First-principles data

[HSE06 with spin-orbit coupling where it matters, at 300 K] AgCuHgSiS4 (space group I-4): valence-band DOS effective mass m_d* from HSE06 = 1.58 m_e